Computed values

[PBEsol] β-phase Si3N4 (0001) surface with areal densities of 6.0 NH2/nm² and 6.0 NH/nm², band of the rock of NH2 bonded to Si (one mode per cell) at the reacting site after the step N-H* + SiMe2(NMe2)2 → N-SiMe(NMe2)2* + CH4, 1.5 nm² cell (remark: not checked against measurements; the product may have lower forms; rough, from few k-points): total in-plane IR intensity per cell (both components added) = 94 km/mol
[rev-vdW-DF2] hydroxylated monoclinic HfO2(-111), with 2.3 terminal OH and 2.3 bridging OH per nm², band of the O-H stretch of OH bonded to Hf (one mode per cell) at the reacting site before the step O-H* + HfBr4 → O-HfBr3* + HBr, 1.3 nm² cell (remark: not checked against measurements): IR intensity per cell with the field normal to the surface = 12 km/mol
[PBEsol] hydroxylated (0001) surface of α-Al2O3 at a bridging OH coverage of 15.3 nm⁻², band of the Al-O stretch of OH bonded to two Al and Hf (mixed with the skeletal bend at Al bonded to six O; the higher in wavenumber of 2 such; one mode per cell) at the reacting site after the step O-H* + O-HfCl3* → (O)2HfCl2* + HCl (earlier: HfCl4 binds at O-H and loses Cl as HCl), 1.4 nm² cell (remark: not checked against measurements; the product may have lower forms; less sure, as it couples to atoms that were held): IR intensity per cell with the field normal to the surface = 8.3 km/mol
[r2SCAN+rVV10] pristine Si(001)(2×1), band of the wag of SiH2 bonded to two Si (mixed with the twist of SiH2 bonded to two Si; one mode per cell) at the reacting site after the step Si2H6(g) → Si2H5* + H* (at the two atoms of one dimer (bare Si and bare Si)), 2.4 nm² cell (remark: not checked against measurements; this method's intensities are noisy on Si and Ge, and weak ones by twofold or more; the product may have lower forms): IR intensity per cell with the field normal to the surface = 1.6 km/mol
[rev-vdW-DF2] clean Si0.75Ge0.25(001)-2×1, band of the Si-Ge stretch of GeH3 bonded to Si (mixed with the motion of the slab's own bonds; one mode per cell) at the reacting site after the step GeH4(g) → GeH3* + H* (at the two atoms of one dimer (bare Si and bare Si)), 2.4 nm² cell (remark: not checked against measurements; the product may have lower forms): IR intensity per cell with the field normal to the surface = 0.0 km/mol
[PBEsol] α-cristobalite SiO2(101) with 4.9 single silanols per nm², band of the bend of OH bonded to Si (mixed with the Si-O stretch of OH bonded to Si; motion of the slab's own bonds; 2 modes per cell) at the reacting site after the step O-Hf(C5H5)(NMe2)2* → O-HfH(C5H5)(NMe2)* + MeN=CH2 (earlier: HfCp(NMe2)3 binds at O-H and loses NMe2 as HNMe2), 1.6 nm² cell (remark: not checked against measurements; the product may have lower forms; rough, from few k-points): total in-plane IR intensity per cell (both components added) = 83 km/mol
[r2SCAN+rVV10] Ge(100)-(2×1), with one H on each dimer atom, band of the Ge-N stretch of N bonded to two C and Ge (mixed with the skeletal bend at N bonded to two C and Ge; one mode per cell) at the reacting site after the step Ge-H* + SiMe3(NMe2) → Ge-NMe2* + SiHMe3, 1.3 nm² cell (remark: not checked against measurements; this method's intensities are noisy on Si and Ge, and weak ones by twofold or more; the product may have lower forms): IR intensity per cell with the field normal to the surface = 6.9 km/mol
[r2SCAN+rVV10] hydroxylated MgO(111), with 13.1 bridging OH per nm², band of the Mo-O stretch of O bonded to three Mg and Mo (mixed with the skeletal bend at Mg bonded to six O; one mode per cell) at the reacting site after the step O-H* + MoO2Cl2 → O-MoO2Cl* + HCl, 0.9 nm² cell (remark: not checked against measurements; the product may have lower forms): IR intensity per cell with the field normal to the surface = 110 km/mol
[r2SCAN+rVV10] H2S/zb-ZnS(110) (one molecule per top-layer Zn, 1/3 dissociated into SH and H), band of the torsion of SH bonded to Zn (mixed with the bend of SH bonded to three Zn; the higher in wavenumber of 2 such; one mode per cell), 1.2 nm² cell (remark: not checked against measurements): IR intensity per cell with the field normal to the surface = 0.1 km/mol